orthorhombic Sn<sub>2</sub>HfSiO<sub>8</sub> [Cmm2], -2.25% uniaxial deformation along [010] / r²SCAN+rVV10 / electron effective mass m* 0.34 m_0
hexagonal Sc<sub>5</sub>GaN<sub>6</sub> [P-6m2], uniaxial [0001] strain of +3%, laterally clamped / r2SCAN / electron effective mass m* 0.59 m_0
Ta2O5 [Pmm2], +3.6% biaxial strain in the (001) plane / PBEsol / electron effective mass m* 0.54 m_0
trigonal ordered Mg<sub>0.5</sub>Zn<sub>0.5</sub>O [P-3m1], +2.4% uniaxial deformation along [11-20] / WC / electron effective mass m* 0.30 m_0